Simulation summary

## hydroxylated α-cristobalite SiO2(101) (single silanols, 4.9 OH/nm²), band of the Si-O stretch of OH bonded to Si (mixed with the bend of OH bonded to Si; motion of the slab's own bonds; the lower in wavenumber of 2 such; one mode per cell) at the reacting site before the step Ga-O-H* + HfCl4 → Ga-O-HfCl3* + HCl (earlier: GaMe3 binds at O-H and loses Me as CH4, then H2O replaces the grafted group's Me with OH, releasing CH4 (twice)), 1.6 nm² cell
DFT (PBEsol) results
remark: not checked against measurements; another conformer than in r2SCAN+rVV10
IR intensity per cell from the dynamic dipole normal to the surface: 23 km/mol